UOS (P4/nmm) by HSE (remark: doubtful) -> density of states within about 0.4 eV of the Fermi energy 0.023 states/eV per atom, spin polarization around the Fermi energy 99.49 %